First-principles data

When GaAl2PAs2 (P3m1) (+0.5% uniaxial strain along [0001]) is calculated with DFT-PBE, the strain energy is 0.218 meV per atom and the σ (uniaxial, tension positive) is 0.645 GPa.

We ran DFT-PBEsol on Ba2MnCdO4 (P4/mmm) (+2.4% biaxial strain in the (001) plane, other dimensions held) (remark: doubtful) and found that its strain energy is 11.66 meV per atom.

We ran GFN1-xTB (tight binding) on a sheet of WS2 (+2% uniaxial strain in its plane, at right angles to a shortest lattice vector) and found that its strain energy is 3.975 meV per atom and its in-plane uniaxial stress (+ tensile, − compressive) is 2.097 N/m.

We ran PET-OMat-S (machine-learned potential) on Mo3Fe3AlGe (Pm) (+2.4% biaxial strain in the (010) plane, other dimensions held) and found that its strain energy is 20.42 meV per atom and its mean biaxial stress (tension positive) is 9.440 GPa.

We ran PET-MAD-S 1.6+D3(BJ) (machine-learned potential) on BiSbSeTe2 (C2/m) (+1.5% biaxial strain in the (100) plane) and found that its strain energy is 2.704 meV per atom and its mean biaxial stress (tension positive) is 0.858 GPa.

We ran DFT-PBE on Mg4AuBi2Sb3 (Pm) (+1.2% uniaxial strain along [100]) and found that its strain energy is 0.386 meV per atom and its σ (uniaxial, tension positive) is 0.319 GPa.

When a nanosheet of ordered W0.5Mo0.5S2 (-1.5% biaxial strain in its plane) is calculated with PET-OMAD-S (machine-learned potential), the strain energy is 6.841 meV per atom and the average in-plane stress σ2D (+ tensile, − compressive) is -2.644 N/m.

We ran PET-OMat-S (machine-learned potential) on Ga4AlP5 (Imm2) (-1.5% biaxial strain in the (010) plane) and found that its strain energy is 5.106 meV per atom and its mean biaxial stress (tension positive) is -2.618 GPa.